| crystal | space group | system | theory | remark | result |
|---|---|---|---|---|---|
| Hf2Ti3C2N3 | R3m | under biaxial strain of -1.2% in the (0001) plane | PET-OMat-S (machine-learned potential) | - | energy relative to the unstrained structure 5.312 meV/atom; mean biaxial stress (tension positive) -6.637 GPa |
| ordered Sc0.25Ga0.25Al0.5N | Cm | under biaxial strain of +2.4% in the (010) plane | MACE-MPA-0 (machine-learned potential) | - | energy relative to the unstrained structure 12.94 meV/atom; mean biaxial stress (tension positive) 7.210 GPa |
| Tl4O3 | - | sheet, +1% biaxial strain in its plane | DFT (PBEsol) | - | energy relative to the unstrained structure 0.164 meV/atom; average in-plane stress (tensile positive) 0.639 N/m |
| cubic SnK2Cl6 | Fm-3m | under biaxial strain of +2.25% in the (001) plane, other dimensions fixed | PET-MAD-S 1.6 (machine-learned potential) | - | energy relative to the unstrained structure 2.801 meV/atom; mean biaxial stress (tension positive) 0.672 GPa |
| C16 NiZr2 | I4/mcm | under biaxial strain of -1.5% in the (100) plane | EAM (force field) | - | energy relative to the unstrained structure 2.253 meV/atom; mean biaxial stress (tension positive) -1.447 GPa |
| ordered InP0.5As0.25Sb0.25 | P-4m2 | under biaxial strain of -0.75% in the (001) plane | PBE+D3(BJ) | - | energy relative to the unstrained structure 0.732 meV/atom; mean biaxial stress (tension positive) -0.557 GPa |
| Ga2CS | P3m1 | +3% biaxial strain in the (0001) plane, other dimensions held | PET-OMAD-S (machine-learned potential) | - | energy relative to the unstrained structure 22.20 meV/atom; mean biaxial stress (tension positive) 6.981 GPa |
| cubic NbKO3 | - | under biaxial strain of +3% in the (001) plane | DFT (PBEsol) | - | energy relative to the unstrained structure 29.19 meV/atom; mean biaxial stress (tension positive) 11.75 GPa |
| Ru5CoLu2B4 | Cmmm | under biaxial strain of +2% in the (010) plane | PET-OMAD-S (machine-learned potential) | - | energy relative to the unstrained structure 9.798 meV/atom; mean biaxial stress (tension positive) 6.316 GPa |
| galena (PbS) | Fm-3m | shear strain of +1.2% between the [001] and [110] directions | PET-MAD-S 1.6 (machine-learned potential) | - | energy relative to the unstrained structure 0.173 meV/atom; shear component of the stress tensor 0.186 GPa |
| ordered MoS1.75Se0.25 | Pm | uniaxial ε_[010] = +2.25%, ε⊥ = 0 | PBE+D3(BJ) | - | energy relative to the unstrained structure 5.565 meV/atom; uniaxial stress (tension positive) 4.638 GPa |
| ZnCdGeO4 | Imma | under biaxial strain of +1% in the (010) plane | DFT (PBEsol) | - | energy relative to the unstrained structure 1.586 meV/atom; mean biaxial stress (tension positive) 2.355 GPa |
| D019 YAl3 | P63/mmc | -1.2% biaxial strain in the (0001) plane | DFT (PBEsol) | doubtful | energy relative to the unstrained structure 3.167 meV/atom |
| HfTiO4 | I-4m2 | -1.6% biaxial strain in the (001) plane | DFT (PBE) | - | energy relative to the unstrained structure 5.534 meV/atom; mean biaxial stress (tension positive) -4.348 GPa |
| Al2GaN3 | P3m1 | under biaxial strain of -3% in the (0001) plane | PET-MAD-S 1.6+D3(BJ) (machine-learned potential) | - | energy relative to the unstrained structure 28.69 meV/atom; mean biaxial stress (tension positive) -15.21 GPa |
| ordered Sn0.5Ge2.5N4 | R-3m | under biaxial strain of -0.8% in the (11-20) plane | r2SCAN meta-GGA | - | energy relative to the unstrained structure 2.684 meV/atom; mean biaxial stress (tension positive) -4.532 GPa |
| Ga2Zr3 | P4/mbm | under biaxial strain of +0.75% in the (001) plane | DFT (PBEsol) | doubtful | energy relative to the unstrained structure 0.846 meV/atom |
| ordered In0.25Ga0.75Se0.625S0.375 | P3m1 | under biaxial strain of -2.25% in the (0001) plane, other dimensions fixed | PBE+D3(BJ) | - | energy relative to the unstrained structure 9.998 meV/atom; mean biaxial stress (tension positive) -2.881 GPa |
| Cu8Ag6PtNi | Pm | under biaxial strain of +2.4% in the (010) plane, other dimensions fixed | EAM (force field) | - | energy relative to the unstrained structure 12.53 meV/atom; mean biaxial stress (tension positive) 5.595 GPa |
| rocksalt LaP | Fm-3m | under biaxial strain of -2.4% in the (001) plane | DFT (PBE) | - | energy relative to the unstrained structure 20.00 meV/atom; mean biaxial stress (tension positive) -5.099 GPa |
| Hf2Zr3N5 | C2/m | +1.5% shear strain between [001] and [010] | PET-OMat-S (machine-learned potential) | - | energy relative to the unstrained structure 1.333 meV/atom; shear component of the stress tensor 2.404 GPa |
| ordered Ga0.25Al0.75N | P3m1 | under biaxial strain of -1.5% in the (0001) plane, other dimensions fixed | PET-MAD-S 1.6 (machine-learned potential) | - | energy relative to the unstrained structure 7.634 meV/atom; mean biaxial stress (tension positive) -7.910 GPa |
| ordered TiSnS3.5Se0.5 | - | atomically thin sheet, uniaxial strain εxx = +3.2%, x ∥ shortest lattice vector | PET-MAD-S 1.6 (machine-learned potential) | - | energy relative to the unstrained structure 7.620 meV/atom; σ2D (uniaxial, tensile positive) 2.007 N/m |
| Co2NiSi6 | I4/mmm | +1.6% biaxial strain in the (110) plane | PET-OMAD-S (machine-learned potential) | - | energy relative to the unstrained structure 5.063 meV/atom; mean biaxial stress (tension positive) 3.963 GPa |
| TaNb2TiC4 | P2/m | under biaxial strain of -0.8% in the (010) plane | PET-MAD-S 1.6 (machine-learned potential) | - | energy relative to the unstrained structure 2.167 meV/atom; mean biaxial stress (tension positive) -4.059 GPa |
| TiSi2O6 | C222 | +2.4% biaxial strain in the (100) plane, other dimensions held | DFT-LDA | doubtful | energy relative to the unstrained structure 13.04 meV/atom |
| ordered Ga0.75Al0.25N | Amm2 | +2% [010] uniaxial strain | GFN1-xTB (tight binding) | - | energy relative to the unstrained structure 2.226 meV/atom; uniaxial stress (tension positive) 2.763 GPa |
| rock-salt PbTe | Fm-3m | -1% biaxial strain in the (110) plane | GFN1-xTB (tight binding) | - | energy relative to the unstrained structure 3.588 meV/atom; mean biaxial stress (tension positive) -1.909 GPa |
| ordered W0.5Mo0.5O3 | P4mm | under biaxial strain of -2.4% in the (001) plane, other dimensions fixed | PET-OMat-S (machine-learned potential) | - | energy relative to the unstrained structure 26.41 meV/atom; mean biaxial stress (tension positive) -12.82 GPa |
| ordered SnS0.5Se0.5 | P4/mmm | -0.8% [100] uniaxial strain | DFT (PBE) | - | energy relative to the unstrained structure 0.319 meV/atom; uniaxial stress (tension positive) -0.480 GPa |
| Ti2NbHfSi4 | Pmmm | under biaxial strain of +2% in the (001) plane, other dimensions fixed | DFT (PBEsol) | doubtful | energy relative to the unstrained structure 10.07 meV/atom |
| CdY2P2Br2 | R3m | under biaxial strain of -1.5% in the (0001) plane | r2SCAN meta-GGA | - | energy relative to the unstrained structure 4.082 meV/atom; mean biaxial stress (tension positive) -1.432 GPa |